{"formula": "tetragonal PbSnMg4P4", "sg": "I-42m", "xc": "PBE", "remark": "doubtful: the cell and its end members may not have kept one structure", "E_mix (ref. Mg2PbP2 and Mg2SnP2, both P-4m2) [meV atom⁻¹]": 2.012}